DFT results

Compound, Space group, System, Functional, Remark, Result
Ta-Os-Ir-Zn compound TaOsIrZn, #216, -, r2SCAN, -, modulus of elasticity in shear 132 GPa; modulus of elasticity 341 GPa
Hf₂₄In₇Ga₈B₂₄ (hafnium indium gallium boride), #150, (0001) surface plane, r2SCAN, "on (0001), O next to In, H to Ga", r2SCAN H₂O(g) dissociative chemisorption barrier 0.66 eV; energy barrier for H₂O dissociation from the molecularly adsorbed state (r²SCAN) 0.92 eV; r2SCAN TS energy for H₂O dissociation relative to the gas-phase molecule and clean surface 0.66 eV; r2SCAN energy of H₂O fragments coadsorbed on neighboring sites -0.19 eV
AlTe (aluminum telluride), #194, neutral Al vacancy defect, r2SCAN+rVV10, -, change in net magnetic moment per vacancy 0.00 μ_B
HgZn₂BeTe₄ (mercury zinc beryllium telluride), #121, (1 1 0) surface plane, r2SCAN+rVV10, -, E_surf 0.42 J m⁻²
Rb₂HfO₄, #15, -, r2SCAN, -, V/N 17.9 Å³ per atom
Sr₃Sb₂O₆, #148, -, r2SCAN, -, magnetization M 0.00 μ_B/atom
Cd₇B₂F₈S₆, #1, no spin, r2SCAN+rVV10, -, V/N 18.6 Å³ per atom
Zr3As, P42/n, (211) surface, r2SCAN, -, E_vac − E_F 3.81 eV
CsRh4Ge3, R-3m, -, r2SCAN+rVV10, -, bulk elastic modulus 76 GPa
Al₈Be₄Mg₄LaSr₂NaN₁₆, #82, no spin, r2SCAN, -, calculated minimum direct energy gap 3.15 eV
Co2TaAl, Fm-3m, no spin, r2SCAN, -, ρ 10.62 g/cm³; cohesive energy 5.58 eV per atom; electronic DOS g(E_F) 1.184 per eV per atom
BaZr₄N₆ (barium zirconium nitride), #10, -, r2SCAN, -, formation energy -1.71 eV per atom
Sc3Zr6Ga2Ge6Te, Pmmn, -, r2SCAN, -, magnetization M 0.00 μ_B/atom
TaMn₆Si₆ (tantalum manganese silicide), #191, -, r2SCAN, -, max. atomic moment 2.17 μ_B; J_s 0.00 T; absolute spin polarisation at the Fermi level 0.00 %; magnetic energy difference ΔE = E_other − E_FM (lowest-energy other order) -10 meV per magnetic atom
LiLa₂BiO₆ (lithium lanthanum bismuth oxide), #14, "ion: Cu, by: interstitial, directions: 1", "HSE06 (on a learned potential's structures, which DFT didn't relax again where its forces were small, with any size correction from that potential's own relaxations, and in HSE06's lattice)", -, HSE06-calculated migration energy E_m of Cu_i along the easiest route 1.42 eV
LiIr₂Sn₂Ge₂ (lithium iridium tin germanide), #166, -, r2SCAN, -, modulus of elasticity in shear 20 GPa; modulus of elasticity 57 GPa
SrHf(AsO4)2, C2/m, neutral O vacancy, r2SCAN, -, change in net magnetic moment per vacancy 0.00 μ_B
Tb₃NiAlO₇ (terbium nickel aluminum oxide), #173, -, r2SCAN+U, -, V/N 12.1 Å³ per atom
B2AsP, P3m1, -, r2SCAN, -, magnetization M 0.00 μ_B/atom
Bi3Mn3O11, Pn-3, (110) surface, r2SCAN, may be polar, E_surf 1.10 J m⁻²
CsBS₄, #130, -, r2SCAN+rVV10, -, ρ 3.09 g/cm³; cohesive energy 3.91 eV per atom
wurtzite-derived BeSiN₂(2 1 0) surface, -, -, r2SCAN, may be polar, E_surf 2.77 J m⁻²
Na23LiGe2Si9O32(O2)2, P1, -, HSE06, -, calculated minimum direct energy gap 5.12 eV; calculated E_g^SOC 5.12 eV; ρ 2.64 g/cm³; ΔE vs. competing phases 56 meV atom⁻¹
BaCu₂O₄ (barium copper oxide), #128, -, r2SCAN, -, weighted surface energy of the Wulff shape 0.53 J m⁻²; relative area of the most exposed facet family in the Wulff construction 84 %; equilibrium crystal shape (ECS) flatness 1; particle elongation (Gibbs–Wulff construction) 3.23; energy of formation for a particle 5 nanometres in size -1.304 eV per atom